Computed values

Within LC-ωPBE, ZnMn2SnO6 [R3] (spins ferromagnetic) is found to have a largest spin moment on one atom of 4.278 μB.
Cd1 Cs1 Pr1 Se3 [Cmcm, #63] was studied in HISS, where its largest spin moment on one atom equals 1.992 μB.
Within LDA, Ba1 Cu3 O4 [Cmmm, #65] (ε_[001] = +1.5%, uniaxial) (remark: doubtful) is found to have a largest spin moment on one atom of 0.000 μB.
hexagonal U2N3 was studied in PBEsol (remark: doubtful), where its largest spin moment on one atom equals 1.107 μB.